Computed values

Q: What does DFT-r2SCAN give for a neutral vacant Ir site in BaIr [R-3m, No. 166] (28-atom cell) (remark: doubtful)?
A: The density of states within about 0.4 eV of the Fermi level is 0.767 states/eV per atom, the spin polarisation near the Fermi level is -14.09 % and the net spin moment of the cell is 6.494 μB.

Task: estimate the DFT-HSE06 result for ScRhCu2 [P4/mmm, No. 123].
Answer: density of states within about 0.4 eV of the Fermi level 0.171 states/eV per atom

Q: What does DFT-PBEsol give for a neutral vacant O site (site 2 of 2) in Ti6C2NO3 [C2/m, No. 12] (36-atom cell)?
A: The density of states within about 0.4 eV of the Fermi level is 0.425 states/eV per atom.

Task: estimate the r2SCAN+SOC result for Ir5InAl4 [P4/mmm].
Answer: density of states within about 0.4 eV of the Fermi level 0.209 states/eV per atom